Calculations on a sheet of TaS2 (-2% biaxial strain in its plane) with MS2 yield a work function of 6.00 eV.
Calculations on a freestanding sheet of Ta$_3$CrSe$_8$ with GGA-PBE yield a work function of 4.72 eV.
Calculations on a freestanding sheet of TaWSe$_4$ with r²SCAN yield a work function of 5.44 eV.
Calculations on a freestanding sheet of Nb$_2$SSe$_3$ with GGA-PBEsol yield a work function of 5.66 eV.
With WC, we obtain for a freestanding sheet of TiSe$_2$ a work function of 5.42 eV.
With GGA-PBE, we obtain for a freestanding sheet of TaWS$_4$ (uniaxial strain of +2.25% in the sheet plane, transverse to the shortest primitive vector) a work function of 5.83 eV.
Calculations on a sheet of PbTiS3 with LDA (remark: doubtful) yield a work function of 6.48 eV.
Calculations on a two-dimensional (2D) nanosheet of In₂SSeTe with GGA-PBEsol (remark: doubtful) yield a work function of 5.54 eV.
Calculations on a freestanding sheet of Ti$_2$Sn$_2$SSe$_7$ (same cell size and shape as Zr$_2$Sn$_2$SSe$_7$) with GGA-PBEsol yield a work function of 5.92 eV.
With r²SCAN, we obtain for a freestanding sheet of NbMoTe$_4$ (biaxial strain ε$_∥$ = +1%) a work function of 5.03 eV.
Calculations on a sheet of VSe2 with HSE06 (remark: doubtful: this k-mesh is coarse for a metal) yield a work function of 4.91 eV.
With GGA-PBEsol, we obtain for a freestanding sheet of Nb$_3$SnS$_8$ a work function of 5.45 eV.
Calculations on a free-standing 2D crystal of ZrTiP₂Cl₂ with GGA-PBEsol (remark: doubtful) yield a work function of 5.53 eV.
With GGA-PBE, we obtain for a sheet of LuLaTe6 a work function of 5.21 eV.
Calculations on a two-dimensional (2D) nanosheet of NbWTe₄ with r²SCAN yield a work function of 5.00 eV.
Calculations on a freestanding sheet of HfTe$_2$ with HSE06 (remark: doubtful: this k-mesh is coarse for a metal) yield a work function of 4.66 eV.
With r²SCAN, we obtain for a freestanding sheet of WNbS$_3$Se (uniaxial strain of -1.5% in the sheet plane, transverse to the shortest primitive vector) (remark: doubtful) a work function of 5.98 eV.
Calculations on a sheet of HfSnS2Te2 (+3% uniaxial strain in its plane, at right angles to a shortest lattice vector, other dimensions held) with RPBE (remark: doubtful) yield a work function of 5.35 eV.
Calculations on a sheet of CuAlPBr (+1% biaxial strain in its plane) with LDA (remark: doubtful) yield a work function of 4.65 eV.
With rev-vdW-DF2, we obtain for a freestanding sheet of GeSc$_2$SeTe$_3$ (biaxial strain ε$_∥$ = +0.5%) (remark: doubtful) a work function of 4.87 eV.
With r²SCAN, we obtain for a sheet of TaSnS4 a work function of 5.54 eV.
Calculations on a freestanding sheet of ZrSnSe$_3$Te with r²SCAN (remark: doubtful) yield a work function of 5.57 eV.
Calculations on a freestanding sheet of CrGeTe$_3$ (biaxial strain ε$_∥$ = -2.4%) with LDA yield a work function of 4.81 eV.
Calculations on a freestanding sheet of Re$_2$S$_3$Se with MS2 (remark: doubtful) yield a work function of 4.79 eV.